First-principles data

We ran ωB97X-D3(BJ) on gaseous LuS (name: lutetium monosulfide) and found that its d(Lu–S) is 2.237 angstrom.